First-principles data

the gas-phase dissociation SnOCl2⁻ → SnOCl⁻ + Cl
functional: ωB97M-V//ωB97X-D3(BJ)
remark: not checked against measurements
energy change on dissociation at 0 K: 2.63 eV

gas-phase dissociation TeCl(NEtMe)⁺ → Te(NEtMe)⁺ + Cl
functional: ωB97M-V//ωB97X-D3(BJ)
remark: not checked against measurements; a ground state's spin is unsure; spin-contaminated; the ion is at best metastable
energy change on dissociation at 0 K: 2.39 eV

gas-phase dissociation TaEtCl2⁺ (rearranged) → TaCl2⁺ + C2H5
functional: ωB97M-V//ωB97X-D3(BJ)
remark: not checked against measurements
energy change on dissociation at 0 K: 3.98 eV

gas-phase dissociation IrCp(CO)(OH2)⁻ (in loosely held pieces) → IrCp(OH2)⁻ (as loosely held pieces) + CO
functional: ωB97M-V//ωB97X-D3(BJ)
remark: not checked against measurements
energy change on dissociation at 0 K: 3.27 eV

the gas-phase dissociation Cl2⁺ → Cl⁺ + Cl, parent molecule: chlorine
functional: ωB97M-V//ωB97X-D3(BJ)
remark: not checked against measurements
energy change on dissociation at 0 K: 4.14 eV

Pt + S⁻ dissociation channel of gas-phase PtS⁻
functional: ωB97M-V//ωB97X-D3(BJ)
remark: not checked against measurements; unsure, as CCSD(T) disagrees; includes a large, rough spin-orbit shift; a ground state's spin is unsure
energy change on dissociation at 0 K: 3.70 eV

the gas-phase dissociation HfCl3(NH3)⁺ → HfCl2(NH3) + Cl⁺
functional: ωB97M-V//ωB97X-D3(BJ)
remark: not checked against measurements; spin-contaminated
energy change on dissociation at 0 K: 12.44 eV

gas-phase dissociation Mg(iPr)Cl⁻ → MgCl⁻ + iPr
functional: ωB97M-V//ωB97X-D3(BJ)
remark: not checked against measurements
energy change on dissociation at 0 K: 1.12 eV

gas-phase dissociation MgCp⁻ → Mg + Cp⁻
functional: ωB97M-V//ωB97X-D3(BJ)
remark: not checked against measurements
energy change on dissociation at 0 K: 0.98 eV

the gas-phase dissociation AsClBr2⁺ → AsBr2⁺ + Cl
functional: ωB97M-V//ωB97X-D3(BJ)
remark: not checked against measurements
energy change on dissociation at 0 K: 1.56 eV

dissociation of gaseous SbCl2(SH)⁺ into SbCl(SH) and Cl⁺
functional: ωB97M-V//ωB97X-D3(BJ)
remark: not checked against measurements
energy change on dissociation at 0 K: 6.70 eV

gas-phase dissociation Ni(MeCp)(allyl)⁻ → Ni(allyl) + MeCp⁻
functional: ωB97M-V//ωB97X-D3(BJ)
remark: not checked against measurements
energy change on dissociation at 0 K: 2.53 eV

the gas-phase dissociation Ir(MeCp)(cod)⁺ → Ir(MeCp)⁺ + cod, cod: 1,5-cyclooctadiene
functional: ωB97M-V//ωB97X-D3(BJ)
remark: not checked against measurements
energy change on dissociation at 0 K: 4.82 eV

reaction FeH(CO)⁺(g) → Fe(CO)⁺(g) + H(g)
functional: ωB97M-V//ωB97X-D3(BJ)
remark: not checked against measurements
energy change on dissociation at 0 K: 1.93 eV

gas-phase dissociation InH2(hmds)⁻ → InH2 + hmds⁻, hmds: bis(trimethylsilyl)amido
functional: ωB97M-V//ωB97X-D3(BJ)
remark: not checked against measurements
energy change on dissociation at 0 K: 1.79 eV

gas-phase dissociation InMe2(SiCl3)⁻ → InMe2 + SiCl3⁻
functional: ωB97M-V//ωB97X-D3(BJ)
remark: not checked against measurements
energy change on dissociation at 0 K: 1.14 eV

gas-phase dissociation ZnEt(OEt)⁻ → ZnEt⁻ + OEt
functional: ωB97M-V//ωB97X-D3(BJ)
remark: not checked against measurements; a structure keeps a stray imaginary mode; the ion is at best metastable
energy change on dissociation at 0 K: 2.72 eV

gas-phase dissociation AlMe(OMe)2⁺ → Al(OMe)2⁺ + CH3
functional: ωB97M-V//ωB97X-D3(BJ)
remark: not checked against measurements
energy change on dissociation at 0 K: 0.95 eV

the gas-phase dissociation TiH2F2⁻ → TiHF2⁻ + H
functional: ωB97M-V//ωB97X-D3(BJ)
remark: not checked against measurements
energy change on dissociation at 0 K: 3.02 eV

gas-phase dissociation GaMe(OSiMe3)⁺ → GaMe⁺ + OSiMe3
functional: ωB97M-V//ωB97X-D3(BJ)
remark: not checked against measurements
energy change on dissociation at 0 K: 4.54 eV

the gas-phase dissociation c-Si5H10⁺ → H9Si5⁺ (SMILES [SiH]1[SiH2][SiH2][SiH2][SiH2]1) + H, parent molecule: cyclopentasilane
functional: ωB97M-V//ωB97X-D3(BJ)
remark: not checked against measurements
energy change on dissociation at 0 K: 1.53 eV

the gas-phase dissociation PdCp(OH)⁻ → PdCp⁻ (rearranged) + OH
functional: ωB97M-V//ωB97X-D3(BJ)
remark: not checked against measurements
energy change on dissociation at 0 K: 3.20 eV

gas-phase dissociation Si(NMe2)2(OiPr)⁻ → Si(NMe2)(OiPr) + NMe2⁻
functional: ωB97M-V//ωB97X-D3(BJ)
remark: not checked against measurements
energy change on dissociation at 0 K: 2.55 eV

the gas-phase dissociation SnO(OH)2⁺ → Sn(OH)2⁺ + O
functional: ωB97M-V//ωB97X-D3(BJ)
remark: not checked against measurements
energy change on dissociation at 0 K: 2.18 eV

the gas-phase dissociation ZnMe(NC4H8)⁻ → ZnMe⁻ + NC4H8, ligand: pyrrolidino
functional: ωB97M-V//ωB97X-D3(BJ)
remark: not checked against measurements; the ion is at best metastable
energy change on dissociation at 0 K: 1.80 eV

gas-phase dissociation AlMe(SiMe3)⁻ → AlMe + SiMe3⁻
functional: ωB97M-V//ωB97X-D3(BJ)
remark: not checked against measurements
energy change on dissociation at 0 K: 1.50 eV

GeFI3⁻(g) → GeFI2(g) + I⁻(g)
functional: ωB97M-V//ωB97X-D3(BJ)
remark: not checked against measurements
energy change on dissociation at 0 K: 1.92 eV

gas-phase dissociation H2NCH2CH2NH2⁺ → NH2CH2CH2⁺ (rearranged) + NH2, parent molecule: ethylenediamine
functional: ωB97M-V//ωB97X-D3(BJ)
remark: not checked against measurements
energy change on dissociation at 0 K: 0.82 eV

gas-phase dissociation Ti(iPr)(OMe)3⁺ → Ti(OMe)3 + iPr⁺
functional: ωB97M-V//ωB97X-D3(BJ)
remark: not checked against measurements
energy change on dissociation at 0 K: 1.92 eV

loss of a neutral Mg atom from gaseous MgF⁺ to give F⁺
functional: ωB97M-V//ωB97X-D3(BJ)
remark: not checked against measurements
energy change on dissociation at 0 K: 13.93 eV

dissociation of Si(NiPr2)⁺ into Si⁺ and NiPr2 in the gas phase
functional: ωB97M-V//ωB97X-D3(BJ)
remark: not checked against measurements
energy change on dissociation at 0 K: 6.11 eV

dissociation of gaseous ZnF(OH)⁻ into ZnF⁻ and OH
functional: ωB97M-V//ωB97X-D3(BJ)
remark: not checked against measurements
energy change on dissociation at 0 K: 2.66 eV